Simulation summary

[r2SCAN+rVV10] Ga1 Li1 Po2 (space group No. 122): energy spacing of the two uppermost valence bands = 0.15 eV
[r2SCAN] Na3Cu3P2 (space group R-3m): energy spacing of the two uppermost valence bands = 0.00 eV